At the GGA-PBEsol level, a neutral Fe vacancy in FeMn2S4 (Cm) (28-atom cell, from the pure elements) (remark: doubtful) shows a formation energy E_f of 1.8 eV.

At the GGA-PBEsol level, a neutral Zn vacancy (site 1 of 4) in Mg2CdZn4O7 (R3m) (42-atom cell) (remark: doubtful: the moment doesn't fit the electron count, so bands are partly filled on this k-mesh) shows a calculated maximum gap around the Fermi energy of 0.529 eV and a calculated E_LUMO − E_HOMO of 0.000 eV.

According to GGA-PBEsol, the (100) surface of TaSn2 (Fddd) (5.6 Å film) has a near-Fermi-level density of states (DOS, window half-width ≈ 0.2 eV) of 0.694 states/eV per atom.

At the PBEsol+DMFT level, a v_{Sr}^{×} center in Sr2CuO2Cl2 (I4/mmm) (35-atom cell) shows a largest long-lived d-shell local moment in the paramagnetic state of 0.383 Bohr magnetons and a highest instantaneous on-site magnetic moment of the d electrons of 0.890 Bohr magnetons.

According to MS1, V6Mo2Mn(001) (C2/m) (12.6 Å film) has a near-Fermi-level density of states (DOS, window half-width ≈ 0.2 eV) of 1.041 states/eV per atom.

According to DFT-LDA, V3Mo2Rh(110) (P4/mmm) (8.6 Å film) (remark: doubtful: it includes the strain energy of another functional's geometry) has a surface energy γ of 3.1 J/m2.

According to GGA-PBEsol, a Va_{Mo}^{×} center in Mo2VO6 (P4_2/mnm) (36-atom cell) (remark: doubtful: the cell isn't fully relaxed) has a near-Fermi-level density of states (DOS, window half-width ≈ 0.4 eV) of 0.406 states/eV per atom, a degree of spin polarisation around E_F of 15.17 %, a total magnetic moment per cell of 2.093 Bohr magnetons and a highest spin moment of any atom of 0.849 Bohr magnetons.

According to PET-MAD-S 1.6 (machine-learned potential), a v_{Ti}^{×} center (3-fold site) in Ti3PtC2 (P6_3/mmc) (48-atom cell, from the pure elements) has a formation energy E_f of 4.8 eV.

At the MACE-MPA-0 (machine-learned potential) level, a neutral N vacancy in MnFe2ZnN (P4/mmm) (30-atom cell, from the pure elements) shows a formation energy E_f of 1.5 eV.

According to r²SCAN, a v_{N}^{×} center (next to 6 Sc) in Sc3In2GaN6 (P-3m1) (36-atom cell, from the pure elements) has a formation energy E_f of 4.2 eV.

According to GGA-PBEsol, Na2LiRhCl6 (R3) has a calculated maximum gap around the Fermi energy of 1.959 eV and a calculated E_LUMO − E_HOMO of 1.959 eV.

According to optB86b-vdW, a v_{Bi}^{×} center (site 3 of 3) in Sc2Bi3SbTe9 (P1) (30-atom cell) (remark: doubtful: the moment doesn't fit the electron count, so bands are partly filled on this k-mesh) has a total magnetic moment per cell of 0.637 Bohr magnetons and a highest spin moment of any atom of 0.112 Bohr magnetons.

At the optB88-vdW level, the (001) surface of HfGe (Fm-3m) (21.5 Å film) shows a surface energy γ of 1.1 J/m2.

At the HSE level, the (10-10) surface of Y2SnC (P63/mmc) (6.2 Å film) shows a work function φ of 3.5 eV.

According to r²SCAN, Ge6SiC(010) (Cm) (7.5 Å film) has an ionization energy of 4.8 eV.

At the MS1 level, a v_{C}^{×} center in TiCrC2 (P6_3/mmc) (32-atom cell) shows a near-Fermi-level density of states (DOS, window half-width ≈ 0.4 eV) of 0.355 states/eV per atom.

According to GGA-PBEsol, Sn4Ge4TeSSe6 (Pm) has a formation energy of -0.3 eV/atom.

At the HSE level, a Hf_{Cu}^{×} center in Hf5CuSb3 (P6_3/mcm) (36-atom cell) shows a near-Fermi-level density of states (DOS, window half-width ≈ 0.4 eV) of 0.489 states/eV per atom.

According to DFT-LDA, a Cu_{In}^{×} center (next to 6 Co) in CoCuIn2 (P6/mmm) (36-atom cell, from the pure elements) (remark: doubtful: it includes the strain energy of another functional's geometry) has a formation energy E_f of 1.9 eV.

At the GGA-PBEsol level, Mg2IrCu3 (R-3m) shows a near-Fermi-level density of states (DOS, window half-width ≈ 0.4 eV) of 0.441 states/eV per atom.

At the GGA-PBEsol level, As substituting for S (5-fold site) in CsPS3 (Immm) (1 in 18) shows a total magnetic moment per cell of 1 Bohr magnetons and a highest spin moment of any atom of 0.308 Bohr magnetons.

According to HSE, a v_{Sb}^{×} center (next to 4 Al) in In3Al5P6Sb2 (Cm) (48-atom cell) has a near-Fermi-level density of states (DOS, window half-width ≈ 0.4 eV) of 0.050 states/eV per atom.

According to r²SCAN, MgSnP(100) (P4/nmm) (17.5 Å film) has a mean distance to the closest neighbouring atom of 2.514 Å, a slab thickness between the outermost nuclei of 15.66 Å and a shortest interatomic distance of 2.445 Å.

According to HSE06+D3(BJ), a 2D sheet of HfTaS2Se2 (Cm) (2 layers) has a near-Fermi-level density of states (DOS, window half-width ≈ 0.2 eV) of 0.273 states/eV per atom.

According to optB86b-vdW, a Ru_{In}^{×} center in Nb2Ru3In (P4/mmm) (24-atom cell) has a near-Fermi-level density of states (DOS, window half-width ≈ 0.4 eV) of 0.925 states/eV per atom.

According to GGA-PBEsol, Ba2ZnCdO2S2 (Cm) has a formation energy of -1.8 eV/atom.

According to GGA-PBEsol, MgGaAlSeS2Te (P1) has a bulk modulus K of 37 GPa.

According to r²SCAN, FeCoPd2As2 (P-4m2) (remark: doubtful) has a bulk modulus K of 139 GPa.

According to DFT-LDA, CsLiHgF6(11-20) (P312) (10.9 Å film) (remark: doubtful: the cells may differ in a second way, such as a distortion that only some of them made, so their differences needn't come from the stated change) has a conduction band minimum below the vacuum level of 7.7 eV.

At the TM level, LaScCu4 (P6/mmm) shows a near-Fermi-level density of states (DOS, window half-width ≈ 0.2 eV) of 0.719 states/eV per atom.

At the optB88-vdW level, CoNiCu2(11-20) (R-3m) (6.2 Å film) shows a work function φ of 4.5 eV.

At the r²SCAN level, RbSnCl2I(110) (P-1) (18.4 Å film) shows a conduction band minimum below the vacuum level of 3.3 eV.